Computed values

We ran PET-OMAD-S+D3(BJ) (machine-learned potential) on ε-indium(II) selenide and found that its elastic constant C44 is 14.93 GPa.
When CuGaOSe [P3m1, no. 156] (cell parameters taken from CuGaOTe) is calculated with SCAN, the density of states within about 0.2 eV of the Fermi energy is 0.425 states/eV per atom.
We ran GGA-PBEsol on Ba2ZrTiO6 [Fm-3m] and found that its formation energy per atom is -3.31 eV/atom.
When magnesium cobalt oxide (MgCo3O4) [P3m1, no. 156] is calculated with GGA-PBEsol (remark: doubtful), the magnetic moment is 1.07 Bohr magnetons per atom.
We ran GGA-PBEsol on half-Heusler ZrNiGe and found that its theoretical density is 7.494 g/cm3, its mean NN distance is 2.521 angstrom, its cell parameter a is 5.821 angstrom and its average nearest-neighbor distance at the 4-coordinate Zr site is 2.521 angstrom.
We ran MS2 on tungsten vanadium oxide (WV3O8) [C2/m, no. 12] and found that its magnetic moment is 0.42 Bohr magnetons per atom.
We ran GGA-PBE on K2S [Fm-3m] and found that its cell parameter a is 7.467 angstrom, its theoretical density is 1.759 g/cm3 and its mean NN distance is 3.233 angstrom. Measurements on it find a = 7.406 Å (cubic) and a density of 1.74 g/cm³ (cubic, 298 K).
We ran GGA-PBEsol on Al2SeS [Pmn21] and found that its bulk elastic modulus is 32 GPa.
We ran SevenNet-0 (machine-learned potential) on Cd4As2S [P3m1, no. 156] and found that its G_VRH is 10.41 GPa, its modulus of elasticity (Hill average) is 27.91 GPa, its elastic constant C11 is 43.09 GPa, its elastic constant C12 is 25.14 GPa, its elastic constant C13 is 14.23 GPa and its elastic constant C33 is 70.43 GPa.
When TiNb2Mo5 [Cm] (-2.4% biaxial strain in the (001) plane) is calculated with GGA-PBEsol, the density of states within about 0.2 eV of the Fermi energy is 0.653 states/eV per atom.
When FeCo7 [P4/mmm] (+1.12% shear strain between [110] and [001]) is calculated with GGA-PBE, the magnetic moment is 1.75 Bohr magnetons per atom.
When Zr2Rh4AlBi [R-3m] is calculated with PET-OMAD-S (machine-learned potential), the elastic constant C44 is 26.53 GPa, the ν (Hill average) is 0.395, the longitudinal acoustic velocity (polycrystalline average) is 4.320 km s⁻¹, the v_t (polycrystal) is 1.802 km s⁻¹ and the Debye temperature (elastic) is 237.3 K.
We ran GGA-PBE on scandium indium nitride (Sc6InN7) [Immm, no. 71] (uniaxially strained by -1.5% along [010]) and found that its reciprocal of the direction-averaged inverse hole effective mass is 0.407 m_e, its strain energy per atom is 2.703 meV atom⁻¹ and its σ (uniaxial, tension positive) is -4.860 GPa.
We ran GGA-PBEsol on CuGaS2 (copper thiogallate) [P3m1, no. 156] and found that its density of states within about 0.2 eV of the Fermi energy is 0.104 states/eV per atom.
We ran r2SCAN+D3(BJ) on NbMoSe4 [Cm] (+1.5% uniaxial strain along [100], other dimensions held) and found that its density of states within about 0.2 eV of the Fermi energy is 0.538 states/eV per atom, its strain energy per atom is 0.504 meV atom⁻¹ and its σ (uniaxial, tension positive) is 0.694 GPa.
We ran rSCAN on Mg2TlGa [F-43m] and found that its density of states within about 0.2 eV of the Fermi energy is 0.379 states/eV per atom.
We ran GGA-PBEsol on Co2PAs [Pmc21] (-2.4% biaxial strain in the (001) plane) and found that its cell volume per atom is 11.8 A^3/atom.
When calcium lead oxide (Ca3PbO) [Pm-3m, no. 221] (cell parameters taken from Ba3PbO) is calculated with GGA-PBEsol, the mean NN distance is 2.930 angstrom and the average nearest-neighbor distance at the 2-coordinate Ca site is 2.705 angstrom.
We ran PET-OMat-S (machine-learned potential) on intermetallic PdFeCo3Ni3 [P4mm, no. 99] and found that its G_VRH is 78.10 GPa, its modulus of elasticity (Hill average) is 205.1 GPa, its elastic constant C11 is 240.3 GPa, its elastic constant C12 is 164.7 GPa, its elastic constant C13 is 146.7 GPa and its elastic constant C33 is 249.9 GPa.
When ordered Sn0.3Ge0.1Si0.6 [R3m, no. 160] is calculated with GFN1-xTB (tight binding), the bulk elastic modulus is 69 GPa.
When Ti4CN3 [C2/m, no. 12] (+2% equibiaxial strain in (010)) is calculated with GFN1-xTB (tight binding), the strain energy per atom is 10.02 meV atom⁻¹ and the average in-plane stress (tensile positive) is 8.081 GPa.
When 19H-carborundum (+2.4% biaxial strain in (0001), no Poisson relaxation) is calculated with GGA-PBE, the electron effective mass m* is 0.40 m_e. Experiment gives unstrained SiC (phase not stated) an electron mass of 0.6 m_e.
We ran GGA-PBEsol on ZrCo6Ge6 [P6/mmm] and found that its theoretical density is 8.815 g/cm3, its mean NN distance is 2.427 angstrom, its cell parameter a is 4.991 angstrom, its lattice constant c is 7.690 angstrom and its average nearest-neighbor distance at the 20-coordinate Zr site is 3.015 angstrom. In the lab, it shows a density of 8.45 g/cm³ and a = 5.061, c = 7.808 Å (single crystal, X-ray diffraction).
We ran r2SCAN+D3(BJ) on WMoS3Se [P3m1] (+1.2% biaxial strain in the (0001) plane) and found that its electron effective mass m* is 0.41 m_e.